With PET-OMAD-S (machine-learned potential), we obtain for MgSnN2 [P3m1] (at 20 GPa) a lowest q = 0 optical phonon frequency ν_opt (minus sign if imaginary) of 116.1 cm^-1. Calculations on SnSiO4 [P-6m2] with GGA-PBEsol yield a lowest q = 0 optical phonon frequency ν_opt (minus sign if imaginary) of -116.6 cm^-1, an average ε∞ of 2.263, a mean long-wavelength refractive index of 1.504 and a double refraction (ne − no) of 0.024. With GGA-PBE, we obtain for gallium aluminum antimonide (GaAl2Sb3) [P3m1, No. 156] (-1.2% uniaxial deformation along [0001]) a lowest q = 0 optical phonon frequency ν_opt (minus sign if imaginary) of 40.94 cm^-1. Calculations on Al2PBr [P4/mmm, No. 123] with SevenNet-0 (machine-learned potential) yield a lowest q = 0 optical phonon frequency ν_opt (minus sign if imaginary) of -267.0 cm^-1. Calculations on CsCl-type cobalt aluminide (biaxially strained by +2% in the (001) plane) with EAM (force field) yield a lowest q = 0 optical phonon frequency ν_opt (minus sign if imaginary) of 281.6 cm^-1. With DFT-LDA, we obtain for Bi2SbSe3 [P3m1, No. 156] a lowest q = 0 optical phonon frequency ν_opt (minus sign if imaginary) of 21.14 cm^-1. Calculations on the Co-Al compound CoAl3 [P4/mmm, No. 123] (biaxially strained by +1.6% in the (001) plane) with GGA-PBEsol yield a lowest q = 0 optical phonon frequency ν_opt (minus sign if imaginary) of 104.1 cm^-1. With PET-OMAD-S (machine-learned potential), we obtain for cesium bismuth oxide (CsBiO2) [C2/c, No. 15] a lowest q = 0 optical phonon frequency ν_opt (minus sign if imaginary) of 45.99 cm^-1. With CHGNet 0.3.0 (machine-learned potential), we obtain for matlockite-type BaFCl [P4/nmm] (on the lattice of BaFBr) a lowest q = 0 optical phonon frequency ν_opt (minus sign if imaginary) of 65.73 cm^-1. With PET-OMat-S (machine-learned potential), we obtain for Ga2AlSbAs2 [Cm] a lowest q = 0 optical phonon frequency ν_opt (minus sign if imaginary) of 64.16 cm^-1. With PET-OMat-S (machine-learned potential), we obtain for osmium monosilicide (OsSi) [P2_13, No. 198] (same cell size and shape as FeSi) a lowest q = 0 optical phonon frequency ν_opt (minus sign if imaginary) of 154.8 cm^-1. With MACE-MPA-0 (machine-learned potential), we obtain for yttrium indium nitride (YInN2) [P3m1, No. 156] a lowest q = 0 optical phonon frequency ν_opt (minus sign if imaginary) of 54.83 cm^-1. With GGA-PBEsol, we obtain for tin carbide (SnC) [P6_3mc, No. 186] a lowest q = 0 optical phonon frequency ν_opt (minus sign if imaginary) of 75.57 cm^-1. With SevenNet-l3i5 (machine-learned potential), we obtain for GeHfO4 [Cmmm, No. 65] (-2.4% strain along the [001] axis, no transverse cell relaxation) a lowest q = 0 optical phonon frequency ν_opt (minus sign if imaginary) of 136.7 cm^-1. Calculations on CsCl-type MgPd [Pm-3m, No. 221] (+3% uniaxial deformation along [001]) with AM05 yield a lowest q = 0 optical phonon frequency ν_opt (minus sign if imaginary) of 250.5 cm^-1. Calculations on lead tin oxide (PbSnO2) [P4mm, No. 99] with SevenNet-l3i5+D3(BJ) (machine-learned potential) yield a lowest q = 0 optical phonon frequency ν_opt (minus sign if imaginary) of 95.31 cm^-1.